First-principles data

r2SCAN predicts that a (2 0 1̄)-oriented surface of Ca₂CuGe₂ (calcium copper germanide) (C2/m, #12) (Ca-terminated, with CaGe beneath) has a direction-averaged surface stress (tensile positive) of 0.8 N/m. r2SCAN predicts that the (2 0 1) cobalt digermanide surface (Cmce, #64) (Ge-terminated, with Co₂Ge₂ beneath) has a direction-averaged surface stress (tensile positive) of 2.1 N/m. r2SCAN predicts that a (1 1 2)-oriented surface of Sr₂Au₄GaSi₃ (strontium gold gallium silicide) (P4̄m2, #115) (AuSi-terminated, with Sr₂Au₂GaSi beneath) has a direction-averaged surface stress (tensile positive) of 0.8 N/m. r²SCAN+U predicts that a (101̄0)-oriented surface of Zn₂Ni₃O₈ (zinc nickel oxide) (P6₃mc, #186) (terminated by 2 O, with Zn₂NiO beneath) has a direction-averaged surface stress (tensile positive) of 0.0 N/m. r²SCAN+rVV10 gives the (1 1 0) indium monoarsenide surface (InAs-terminated, with InAs beneath) a direction-averaged surface stress (tensile positive) of 0.5 N/m. r2SCAN predicts that the (1 0 1̄) niobium(IV) oxide surface (P2₁/c, #14) (O-terminated, with O and Nb beneath) has a direction-averaged surface stress (tensile positive) of -0.4 N/m. r2SCAN predicts that the (10-11) surface of Nb2AlC MAX phase (P63/mmc) (ending in half a plane of C over Al) has a direction-averaged surface stress (tensile positive) of 1.1 N/m. r2SCAN gives the (1 0 1) intermetallic YbPb surface (P4/mmm, #123) (YbPb-terminated, with YbPb beneath) a direction-averaged surface stress (tensile positive) of 1.2 N/m. r2SCAN predicts that a (1 0 0)-oriented surface of Ta₃As (tantalum arsenide) (C2/c, #15) (Ta-terminated, with Ta and Ta beneath) has a direction-averaged surface stress (tensile positive) of -0.2 N/m. r2SCAN gives the (10-11) surface of YAl3C3 (P63/mmc) (ending in half a plane of Y over AlC) a direction-averaged surface stress (tensile positive) of -0.8 N/m. r2SCAN predicts that a (0 1 0)-oriented surface of CuIrO₄ (copper iridium oxide) (Cmmm, #65) (O-terminated, with CuIrO₂ beneath) has a direction-averaged surface stress (tensile positive) of 4.1 N/m. r²SCAN+rVV10 gives a (2 0 1)-oriented surface of Ca₃YSe₄ (calcium yttrium selenide) (Cmmm, #65) (Ca₃YSe₄-terminated, with Ca₃YSe₄ beneath) a direction-averaged surface stress (tensile positive) of 1.0 N/m.